compound  symmetry  case  theory  remark  result
α-quartz SiO₂  -  substitutional N impurity at the O site, in its lowest form at each charge  HSE06  the supercell may bias an open shell's anisotropy; not checked against measurements  slope of the formation energy with tensile biaxial strain in the (001) plane (charge +1, Fermi level at the valence band top) -6 meV/%; slope of the formation energy with tensile strain under uniaxial stress along [100] (charge +1, Fermi level at the valence band top, minimum over orientations) -15 meV/%; slope of the formation energy with tensile strain under uniaxial stress along [100] (charge +1, Fermi level at the valence band top, maximum over orientations) 5 meV/%
bare molybdenum(110)  -  reaction GaCl3 → Ga* + Cl* + Cl* + Cl* (in which further bonds part too), 1.12 nm² cell  rev-vdW-DF2//r2SCAN+rVV10  not checked against measurements; other bonds change too  reaction energy (from the separated reactants to the adsorbed products, with the surface annealed) -5.10 eV
O vacancy near the interface of SiO₂ on Si₃N₄  -  2.7 Å into the amorphous SiO2 from interface 1, at a site bonded to 2 Si  HSE06  one site in one model; this method missed its lab check  vertical level above valence band of amorphous Si3N4 (charge +2 to +1) 3.41 eV; relaxation energy after the vertical transition (charge +2 to +1) 2.59 eV; mass-weighted displacement ΔQ between the charge states (+2/+1) 4.3 amu^½ Å
GeH₄ on bare TiO₂ anatase (101)  -  coverage 0.86 per nm², intact  rev-vdW-DF2//r2SCAN+rVV10  not checked against measurements  adsorption energy (negative if bound) -0.29 eV
amorphous-phase InGaZnO₄  -  O atom (bonded to 1 In, 1 Ga and 1 Zn; 3.51 Å from the defect) at interstitial H (charge -1; as a hydroxyl; nearest metals Zn at 2.4 Å, Ga at 2.5 Å, Ga at 2.5 Å, In at 2.7 Å and Zn at 3.2 Å)  r2SCAN  not checked against measurements; a learned potential made the glass; metals trap two of the electrons, and in HSE06 such forms are almost never as stable as charge +1; includes a lasting rearrangement of the glass; without the cell's charged background, about 0.2 eV higher per unit of positive charge; with the core hole its sign may differ  initial-state O 1s binding-energy shift (relative to its element's mean in the defect-free film) 0.09 eV; initial-state O 1s binding-energy shift (relative to the same atom without the defect) 0.03 eV
Ru(EtCp)(dmpd) adsorbed on Ru(10-15) precovered with 11.8 H per nm²  -  1.69 nm² cell, dmpd: 2,4-dimethylpentadienyl  optB88-vdW//rev-vdW-DF2  the same calculation in rev-vdW-DF2 missed its lab check on clean surfaces  adsorption energy (negative if bound) -2.76 eV; change in adsorption energy from the clean surface (positive if weaker) 1.41 eV
bare tungsten(110)  -  reaction [C4H12NSi]* + Zr(NMe2)4 → NMe2* + [C4H12NSi]Zr(NMe2)3* (Zr(NMe2)4 = tetrakis(dimethylamido)zirconium) at a full inhibitor layer of bis(dimethylamino)dimethylsilane (bound by SiMe2(NMe2)2 → SiC4H12N* + C2H6N*; 1.3 per nm²), 1.48 nm² cell, gas at 10 Pa  transition-state theory on optB88-vdW//r2SCAN+rVV10  not checked against measurements; from a constrained structure, not a true saddle; with estimated vibrations  log10 of the rate constant of the reaction from the adsorbed state in s⁻¹ (250 °C) -20.6
lithium–cesium neutral-atom pair in isolation  -  lowest electronic state found, spin-unrestricted  scalar-relativistic r2SCAN  -  expectation value of S² (0.35 Å apart) 2.00; expectation value of S² (0.4 Å apart) 2.00; expectation value of S² (0.45 Å apart) 0.00; expectation value of S² (0.5 Å apart) 0.19; expectation value of S² (0.6 Å apart) 2.00; expectation value of S² (0.7 Å apart) 2.01
Cl-covered Si(001)-2×1 with rebonded SB steps  -  reaction Si2H6(g) + Cl* → SiH3* + SiH3Cl(g) (exchange with a surface group; the two bonds swap partners) at a surface Si atom that is rebonded to a step, 4.73 nm² cell  HSE06-D3(BJ)//r2SCAN+rVV10  not checked against measurements  adsorption energy before reaction (negative if bound) -0.40 eV
bare Mo(110) vs. amorphous Si₃N₄ (4.3 nm⁻² NH₂, 4.3 nm⁻² NH)  -  initial uptake of MoCl5 after the inhibitor (dimethylamino)trimethylsilane (100 Pa; a full layer wherever it stays), precursor at 10 Pa  transition-state theory on rev-vdW-DF2//r2SCAN+rVV10 (no better than guessing on published processes)  this method missed its lab check on sticking probabilities; first steps on ideal surfaces, not a film's selectivity; one patch of a glass that a learned potential made; the slab has a lower form; this approach missed its lab check on selectivity; uptake on Mo(110) may be too high; uptake on Si3N4 may be too high  log10 of the uptake rate on Mo(110) over that on Si3N4 (250 °C) 0.0; log10 of the uptake rate on Mo(110) over that on Si3N4 (400 °C) 0.5
Ge  Fd-3m, No. 227  vacancy Frank partial, Burgers vector 1/3⟨111⟩, line along ⟨110⟩, fault plane (111), lowest core structure found, dipole array with cores 16 Å apart  r2SCAN  not checked against measurements  lowest change in an atom's Voronoi volume from the bulk (at the core) -7.2 %; highest change in an atom's Voronoi volume from the bulk (at the core) 18.4 %
amorphous InGaZnO_x (In/Ga/Zn molar ratio 2/1/2)  -  O atom (bonded to 1 Ga and 3 Zn at 1.87 to 2.47 Å), defect-free, quenched sample 1  r2SCAN  such values missed their lab check; a learned potential made the glass  quadrupole coupling C_Q of ¹⁷O 2.65 MHz; field-gradient asymmetry η 0.79
amorphous InGaZnO_x (In/Ga/Zn molar ratio 1/2/1)  -  O vacancy (charge +1; the missing O was bonded to 1 In, 1 Ga and 1 Zn; nearest metals Ga at 2.0 Å, Zn at 2.0 Å, In at 2.9 Å, Ga at 3.1 Å and Ga at 3.2 Å)  r2SCAN  not checked against measurements; a learned potential made the glass; this form is never the stable one in HSE06  standard deviation of the whole ESR pattern from In, Ga and H hyperfine splittings 72.5 mT; standard deviation of the whole ESR pattern from In, Ga and H hyperfine splittings (without the nucleus that adds most) 11.8 mT; participation ratio of the spin (as a share of a cell of about 170 atoms) 0.036
amorphous InGaZnO_x (In/Ga/Zn molar ratio 3/1/1)  -  Ga atom (bonded to 4 O; 3.25 Å from the defect) at interstitial H (charge -1; as a hydroxyl; nearest metals Zn at 2.3 Å, Zn at 2.5 Å, In at 2.5 Å, In at 2.8 Å and Ga at 3.0 Å)  r2SCAN  not checked against measurements; a learned potential made the glass; metals trap two of the electrons, and in HSE06 such forms are almost never as stable as charge +1; includes a lasting rearrangement of the glass; without the cell's charged background, about 0.2 eV higher per unit of positive charge; with the core hole its sign may differ  initial-state Ga 1s binding-energy shift (relative to its element's mean in the defect-free film) 0.44 eV; initial-state Ga 1s binding-energy shift (relative to the same atom without the defect) 0.12 eV
supported Ir_6 cluster on bare NiAl(110)  -  unreacted with the surface  RPBE  the same calculation in r2SCAN+rVV10 missed its lab check; a larger cell may hold a lower, longer shape; rests on an intact structure that is metastable against reacting with the surface  energy of the heaped or upright form less the flat-lying form 0.59 eV
Ga in place of one Ni atom 0.7 Å below the Si-terminated NiSi2(111) surface  -  Ga relaxes off the site  rev-vdW-DF2  -  height of Ga above the clean surface's top atoms 0.94 Å; displacement of Ga from the lattice site 1.66 Å; distance from Ga to the nearest Si 2.48 Å; Bader charge of Ga 0.24 e; largest displacement of a host atom 0.16 Å